First-principles data

PBEsol gives RuN (P-62m) (on the lattice of TaN) an average nearest-neighbor distance of 1.997 angstrom and an average distance from the Ru site to the atoms in its nearest-neighbour shell of 2.136 angstrom. PBE gives a nanosheet of GaLiSSe (remark: doubtful: the cell's symmetry or starting geometry may have kept it from a lower structure) an average nearest-neighbor distance of 2.469 angstrom, a separation of the outermost nuclei along the surface normal of 5.683 angstrom, an a-axis lattice constant of 3.487 angstrom and a mean bond length between the Li site and its 4 nearest neighbours of 2.654 angstrom. PBEsol predicts that Hf3GeO8 (Pmm2) (remark: doubtful) has an average nearest-neighbor distance of 1.949 angstrom. PBEsol predicts that Ni3Pd2PtRu2 (Pmm2) (using the Fe2PtPd2Ni3 cell parameters) has an average nearest-neighbor distance of 2.565 angstrom and a mean bond length between the Ru site and its 12 nearest neighbours of 2.601 angstrom. PBEsol predicts that NbZrTi2Ge2Si6 (C222) (+1.6% (010) biaxial strain, out-of-plane dimension fixed) has an average nearest-neighbor distance of 2.594 angstrom, a shortest bond length from Nb to its first coordination sphere of 2.615 angstrom and a maximum first-shell Nb–neighbour separation r_max of 2.835 angstrom. PBE gives Si3N2P2 (Pm) (using the Ge3N2P2 cell parameters) an average nearest-neighbor distance of 1.962 angstrom and an average distance from the Si site to the atoms in its nearest-neighbour shell of 2.046 angstrom. LDA predicts that B3 aluminium antimonide (+3% (001) biaxial strain, out-of-plane dimension fixed) has an average nearest-neighbor distance of 2.707 angstrom, a shortest bond length from Al to its first coordination sphere of 2.707 angstrom and a maximum first-shell Al–neighbour separation r_max of 2.707 angstrom. PBE+D3(BJ) predicts that ordered MoS0.75Se1.25 (Pm) (+1% strain along [100], no Poisson relaxation) has an average nearest-neighbor distance of 2.456 angstrom, a shortest bond length from S to its first coordination sphere of 2.403 angstrom and a maximum first-shell S–neighbour separation r_max of 2.411 angstrom.